DFT results

At the ωB97X-D3(BJ) level, the gas-phase oxidative addition of NH₃ to CuCl to form CuH(NH₂)Cl (remark: a species has a lower, rearranged form; a species is a high-lying triplet, not what would really form) shows a Hirshfeld charge on the Cu in the product of 0.46 e.
At the r²SCAN-D4/SMD//B3LYP-D4 level, HCl attack on an In(OH)₂(H₂O)-PH₂ cluster representing InP with In–P bond rupture in aqueous medium (3 further explicit waters, etchant at 1 mol/L, its parts already together, a path on which the metal first binds the new group) (remark: this method missed its lab check; includes the metal's uptake of water; the metal may hold too few waters) shows a Gibbs energy of the reactant complex relative to the separated reactants (25 °C) of -48.4 kJ/mol, a Gibbs energy of the first transition state relative to the separated reactants (In-Cl forms, 25 °C) of -37.3 kJ/mol, a Gibbs energy of the first intermediate relative to the separated reactants (with the bond whole and a new group other than water on the metal, 25 °C) of -73.4 kJ/mol, a Gibbs energy of the second transition state relative to the separated reactants (H transfer, 25 °C) of 4.2 kJ/mol, a Gibbs energy of the second intermediate relative to the separated reactants (with the bond whole and a new group other than water on the metal, 25 °C) of -42.7 kJ/mol and a Gibbs energy of the third transition state relative to the separated reactants (In-P breaks, 25 °C) of -35.1 kJ/mol.
At the RPBE level, O at the Σ9 (221)[1-10] symmetric tilt grain boundary in fcc Cu (1.3 solute atoms per nm²) (remark: the same calculation in r2SCAN missed its lab check) shows a segregation energy from its most stable site in bulk Cu (negative if bound) (most stable site) of -0.76 eV.
According to optB86b-vdW on r²SCAN geometries, molybdenum impurity atoms dissolved in titanium mononitride (space group #225) (rich limits set by the pure elements or spontaneous vacancies, ignoring other compounds) (remark: the same calculation in r2SCAN missed its lab check) has an equilibrium activation energy of diffusion by Ti vacancies, from its most stable site (Ti-rich) of 6.65 eV and an equilibrium activation energy of diffusion by Ti vacancies, from its most stable site (N-rich) of 4.13 eV.
At the PBE0-D3(BJ) level, the gas-phase reaction Sr(iPr-fmd)2 → Sr(iPr-fmd) + iPr-fmd (iPr-fmd: N,N'-diisopropylformamidinato) shows a Sr-N distance to the leaving ligand in the reactant of 2.483 Å, a total Wiberg-Mayer bond order to the leaving ligand of 0.35, a Bader charge on the leaving ligand in the reactant of -0.82 e and an electronic dissociation energy to unrelaxed fragments of 418 kJ/mol.
According to r2SCAN, wurtzite Al₀.₆₇Sc₀.₃₃N alloyed with Zn and Ti at 2.08% and 2.08% of the cation sites, respectively (stress-free, one quasi-random Al30Sc16TiZnN48 cell) (remark: the same calculation in r2SCAN+rVV10 missed its lab check) has an electromechanical coupling kt² of 20.7 %.
At the r²SCAN+rVV10//rev-vdW-DF2 level, c-C(CHCH₂)CHCHCHCH/Co(0001) (remark: the same calculation in rev-vdW-DF2 missed its lab check) shows a formation energy (against CH4(g) and H2(g)) of 6.93 eV.
According to transition-state theory with Eckart tunneling on PW6B95-D3(BJ)//ωB97X-D3(BJ), the gas-phase oxidative addition of NH₃ to Co(CO)₂(NO) to form CoH(NH₂)(CO)₂(NO) (remark: the same calculation in ωB97M-V missed its lab check on rates; spin-contaminated; may be far slower at low pressure) has a log10 of the rate constant in cm³ molecule⁻¹ s⁻¹ (100 °C, high-pressure limit) of -34.2, a log10 of the rate constant in cm³ molecule⁻¹ s⁻¹ (200 °C, high-pressure limit) of -29.7, a log10 of the rate constant in cm³ molecule⁻¹ s⁻¹ (300 °C, high-pressure limit) of -26.8 and a log10 of the rate constant in cm³ molecule⁻¹ s⁻¹ (400 °C, high-pressure limit) of -24.7.
According to r²SCAN+rVV10, a gain peak (mostly the antisymmetric C-H stretch of CH3 bonded to N) in the infrared difference spectrum (after less before, reacting groups only, field normal to the surface, 20 cm-1 line width) of the step O-H* + SiMe2(NMe2)2 → O-SiMe2(NMe2)* + HNMe2 on hydroxylated alpha-Al₂O₃ (0001) carrying 15.3 × 10¹⁴ bridging OH/cm² (1.4 nm² cell) (remark: not checked against measurements; the product may have lower forms) has an infrared intensity gained (per cell, as that of one line of the same height) of 16 km/mol.
At the HSE06-D3//r²SCAN+rVV10 level, AlMe2Cl adsorbed on AlN(0001), with three F for every four top Al atoms (coverage 1.00 per nm², reacted: split into AlC2H6 (on Al and F) and Cl (on Al), 1 Al-Cl bond opened) (remark: not checked against measurements; the slab has an unscreened polarization field; counts from the monomer, though the vapour can be largely dimers; other products may be lower) shows a reactive adsorption energy from the gas (negative if exothermic) of -4.07 eV.
At the B2GP-PLYP-D3(BJ)//ωB97X-D3(BJ) level, the gas-phase dissociation SrO → Sr + O (remark: not checked against measurements) shows a bond dissociation energy at 0 K of 4.23 eV.
At the r²SCAN+rVV10 level, the etch step (*O)2(*SiF)SiF + F(g) → (*O)(*SiF)SiF2 + *O• (F• breaking the Si-O back bond, from the Si side; O inserted in two of its back bonds) on (2×1)-reconstructed Si(100) carrying one F on every dimer atom (1.18 nm² cell) (remark: its electronic state is in doubt; the saddle covers only a later part of the step) shows a Si-F distance at the transition state (a bond that the reaction forms) of 1.69 Å, a Si-O distance at the transition state (a bond that the reaction breaks) of 1.84 Å and a lower bound on the transition state's imaginary frequency of 105 cm-1.